First-principles data

With EAM (force field), we obtain for hexagonal PdNi$_5$ [#187] a lowest q = 0 optical phonon frequency ν$_{opt}$ (minus sign if imaginary) of 53.14 1/cm. With DFT-PBEsol, we obtain for Y-site Ta (Ta$_\text{Y}$) in YAP (yttrium monoaluminate) (sublattice concentration 1/8) a theoretical largest energy gap near the Fermi level of 4.176 eV and a theoretical energy of the lowest unoccupied state relative to the highest occupied state of 0.559 eV. With DFT-PBEsol, we obtain for Pd-site Ag (Ag$_\text{Pd}$) (site 3 of 3) in orthorhombic La$_2$Pd$_4$GaAs$_3$ [#21] (sublattice concentration 1/12) a substitution energy E$_{sub}$ of 1.29 eV. Calculations on half-Heusler NaCdAs with DFT-r2SCAN yield a bulk modulus B$_0$ of 45 GPa. With DFT-r2SCAN, we obtain for trigonal Pd$_3$AgCu$_2$ [#164] a D(E) averaged from about 0.2 eV below to about 0.2 eV above E$_F$ of 0.447 states/eV per atom. Calculations on a neutral Ge vacancy (V$_\text{Ge}$) (site 3 of 4) in monoclinic ordered Sn$_{0.2}$Ge$_{0.8}$Se$_{0.8}$Te$_{0.2}$ [#8] (30-atom simulation cell, with respect to the elemental phases) with DFT-PBEsol yield a formation energy of 0.51 eV. With DFT-HSE06, we obtain for monoclinic PtPd$_3$Ag$_2$ [#11] a D(E) averaged from about 0.4 eV below to about 0.4 eV above E$_F$ of 0.630 states/eV per atom. Calculations on tetragonal Sr$_2$VInAl$_2$S$_8$ [#111] with TASK yield a largest atomic spin magnetic moment of 2.092 μ_B.